At the HSE06 level, MgCd3Zn2Se6 (space group P3m1) shows a cell length a of 4.212 angstrom, a cell length c of 20.78 angstrom, a mass density of 5.027 g/cc, a mean nearest-neighbor separation of 2.560 angstrom, a d_min(Se–first shell) of 2.470 angstrom and a distance from Se to its farthest first-shell neighbor of 2.658 angstrom.
According to RS-DDH, cesium iridium telluride (CsIrTe2) (space group P-3m1, #164) has a computed direct gap E_g,dir of 1.779 eV.